Q: What does PBEsol give for Ge on V's site in VSi2 in P6222 (remark: not checked against measurements)?
A: The formation energy above that of the most favorable Ge site, at the V-rich extreme where the formation energy of a native defect falls to zero is 5.40 eV, the formation energy above that of the most favorable Ge site, at the Si-rich extreme where the formation energy of a native defect falls to zero is 0.09 eV and the formation energy above that of the most favorable Ge site, for chemical potentials at the middle of their allowed range is 2.75 eV.